Computed values

Calculations on the removal of one surface atom as SiH3(g) on 4H-SiC(0001), with one H on each top Si atom, after adsorbing 2.0 HCl per nm² (0.98 nm² cell) with rev-vdW-DF2//r2SCAN+rVV10 (remark: not checked against measurements; a rebuilt layer, which a real surface needn't reach; an upper bound; on the hexagonally stacked one of this polytype's two terraces) yield a ΔE$_{rem}$ (minimum over sites found, any ligands supplied by the surface) of 3.27 eV.